Simulation summary

electron-impact ion-pair formation from gas-phase TaO(NH2)2 yielding TaO(NH2)⁺ and NH2⁻
functional: r2SCAN-D4//ωB97X-D3(BJ)
remark: not checked against measurements
thermodynamic threshold (T = 0 K): 11.17 eV

InGaZnO4 (amorphous, quench rate = 3 K/ps), O atom (bonded to 1 In and 2 Ga; 2.84 Å from the defect) at an O vacancy (charge +2; the missing O was bonded to 2 In, 1 Ga and 1 Zn; nearest metals In at 2.0 Å, Zn at 2.1 Å, Ga at 2.3 Å, In at 2.8 Å and In at 2.8 Å)
functional: DFT (r2SCAN)
remark: such values missed their lab check; a learned potential made the glass; includes a lasting rearrangement of the glass
¹⁷O NMR quadrupolar coupling parameter C_Q: 5.92 MHz
asymmetry parameter η of the electric field gradient tensor: 0.20